First-principles data

Compound  System  Functional  Remark  Result
amorphous SiO₂ surface with 1.4 free OH/nm²  etch step (*O)SiF3 + HF(g) + NH3(g) → *OH + NH3(g) + SiF4(g) (HF breaking the last Si-O back bond, with NH3 as the proton's relay; once the site has reacted with 2 HF), at the Si that starts bonded to F at 1.56, F at 1.57, F at 1.58 and O at 1.59 Å, whose 1.59 Å bond breaks, 1.45 nm² cell  HSE06-D3(BJ)//r2SCAN+rVV10  one patch of a glass that a learned potential made; one site of one small amorphous model; the surface is metastable, as it has a lower form  computed gap of the thin slab with its surface states (before the step) 6.79 eV; highest occupied level of the slab (before the step, relative to vacuum) -8.91 eV; lowest unoccupied level of the slab (before the step, relative to vacuum) -2.13 eV; computed gap of the thin slab with its surface states (after the step, with any gaseous product gone) 6.77 eV; highest occupied level of the slab (after the step, with any gaseous product gone, relative to vacuum) -8.54 eV; lowest unoccupied level of the slab (after the step, with any gaseous product gone, relative to vacuum) -1.77 eV
otherwise clean Si(001)-2×1, with its top layer of Ge  reaction SbH* → Sb* + H* (decomposition of an adsorbed fragment; the group's H moves to a surface Ge atom that is two bonds from its site) bridging the two atoms of one dimer (Ge and Ge), 2.36 nm² cell  HSE06-D3(BJ)//r2SCAN+rVV10  its k-points omit Γ, so the gap may be too wide; the path was followed in a higher electronic state  computed gap of the thin slab with its surface states (with the products adsorbed) 0.98 eV
β-Si3N4(0001) with 6.0 NH2 and 6.0 NH per nm²  reaction N-H* + As(NMe2)3 → N-As(NMe2)2* + HNMe2 (first ligand exchange), 1.50 nm² cell  HSE06-D3(BJ)//r2SCAN+rVV10  -  computed gap of the thin slab with its surface states (before the step) 4.14 eV; highest occupied level of the slab (before the step, relative to vacuum) -4.87 eV; lowest unoccupied level of the slab (before the step, relative to vacuum) -0.73 eV; computed gap of the thin slab with its surface states (at the transition state) 3.76 eV; computed gap of the thin slab with its surface states (after the step, with any gaseous product gone) 4.17 eV; highest occupied level of the slab (after the step, with any gaseous product gone, relative to vacuum) -5.03 eV
Si(110) with a single fluorine atom chemisorbed on each first-layer silicon atom  etch step F2(g) → F (on the site's neighbour Si) + F (on the site's own Si), with the surface's Si-Si parted (the first reaction of F2 near the Si-Si back bond of (*Si)(*SiF)2SiF), 1.25 nm² cell  HSE06-D3(BJ)//r2SCAN+rVV10  its k-points omit Γ, so the gap may be too wide  computed gap of the thin slab with its surface states (before the step) 2.43 eV; highest occupied level of the slab (before the step, relative to vacuum) -7.36 eV; lowest unoccupied level of the slab (before the step, relative to vacuum) -4.93 eV; computed gap of the thin slab with its surface states (at the transition state) 1.47 eV; computed gap of the thin slab with its surface states (with the products adsorbed) 2.45 eV